DFT results

At the r2SCAN+D4 level, Y2Cu2SeS3 (P-1) (gap: HSE06, wavelength: 589, thickness: 500) shows a calculated Kane energy of the transition across the least direct gap of 1.18 eV.